{"formula": "Co3O2(BO3)", "sg": "Pbam", "case": "compare: mixture", "xc": "LDA against the same mixture relaxed again", "energy above the competing phase assemblage in the local-density approximation [meV/atom]": 60}